Computed values

The reaction O-H* + MoCl5 → O-MoCl4* + HCl at a full inhibitor layer of CF3COOH (bound by CF3COOH + OH* → C2O2F3* + H2O; 3.4 per nm²) on a-SiO₂ slab with 4.1 surface OH per nm² (supercell area of 1.45 nm²) was studied in r2SCAN+rVV10 (remark: one patch of a glass that a learned potential made; the slab has a lower form), where its Bader charge of the reacting O atom at the transition state equals -1.42 e, its Bader charge of the reacting H atom at the transition state equals 0.49 e, its Bader charge of the reacting Mo atom at the transition state equals 2.16 e and its Bader charge of the reacting Cl atom at the transition state equals -0.43 e. The reaction O-H* + Ru(tmm)(CO)3 → O-Ru(CO)3(tmm·H)* (Ru(tmm)(CO)3 = tricarbonyl(trimethylenemethane)ruthenium) at a full inhibitor layer of (dimethylamino)trimethylsilane (bound by SiMe3(NMe2) + H* → SiC3H9* + C2H7N; 2.5 per nm²), less one molecule per cell, on a-HfO₂ slab with 6.7 surface OH per nm² (supercell area of 1.19 nm²) was studied in r2SCAN+rVV10 (remark: one patch of a glass that a learned potential made), where its Bader charge of the reacting O atom at the transition state equals -1.31 e, its Bader charge of the reacting H atom at the transition state equals 0.25 e, its Bader charge of the reacting Ru atom at the transition state equals 0.98 e and its Bader charge of the reacting C atom at the transition state equals -0.19 e. The reaction O-H* + MoO2Cl2 → O-MoO2Cl* + HCl at a full inhibitor layer of phenol (bound by phenol + OH* → C6H5O* + H2O; 3.6 per nm²) on a-Al₂O₃ slab with 7.2 surface OH per nm² (supercell area of 1.11 nm²) was studied in r2SCAN+rVV10 (remark: an unconfirmed saddle; one patch of a glass that a learned potential made; the slab has a lower form), where its Bader charge of the reacting O atom at the transition state equals -1.48 e, its Bader charge of the reacting H atom at the transition state equals 0.48 e, its Bader charge of the reacting Mo atom at the transition state equals 2.57 e and its Bader charge of the reacting Cl atom at the transition state equals -0.58 e. Within r2SCAN+rVV10, the reaction Mo(CO)6 → Mo(CO)5* + CO on a-InGaZnO₄ slab with 6.9 surface OH per nm² (supercell area of 1.16 nm²) (remark: one patch of a glass that a learned potential made; the slab has a lower form) is found to have a Bader charge of the reacting O atom at the transition state of -1.25 e, a Bader charge of the reacting Mo atom at the transition state of 1.48 e and a Bader charge of the reacting C atom at the transition state of 1.09 e. Within r2SCAN+rVV10, the reaction O-H* + Ru(tmm)(CO)3 → O-Ru(CO)3(tmm·H)* (Ru(tmm)(CO)3 = tricarbonyl(trimethylenemethane)ruthenium) at a full inhibitor layer of butanethiol (bound by BuSH + OH* → C4H9S* + H2O; 2.7 per nm²), less one molecule per cell, on a-TiO₂ slab with 4.1 surface OH per nm² (supercell area of 1.46 nm²) (remark: one patch of a glass that a learned potential made) is found to have a Bader charge of the reacting O atom at the transition state of -1.16 e, a Bader charge of the reacting H atom at the transition state of 0.29 e, a Bader charge of the reacting Ru atom at the transition state of 0.95 e and a Bader charge of the reacting C atom at the transition state of -0.23 e.